Simulation summary

Crystal  Symmetry  Case  Theory  Result  lab value
zinc-blende CdTe  -  biaxial ε∥ = -1%, (110) plane  GW (G0W0@PBE)  computed smallest direct gap 1.451 eV  unstrained CdTe (F-43m): band gap = 1.56 eV (bulk)
KF  Fm-3m  +1% uniaxial strain along [111]  PBEsol  lattice constant a 5.316 Å; density 2.569 g/cm³; mean distance to the nearest neighbour 2.658 Å; shortest distance from F to its first shell of neighbours 2.658 Å; longest distance from F to its first shell of neighbours 2.658 Å; mean transverse strain -0.323 %  unstrained KF (carobbiite, Fm-3m): density = 2.48 g/cm³; unstrained KF (rock salt, Fm-3m): a = 5.36 Å (X-ray diffraction)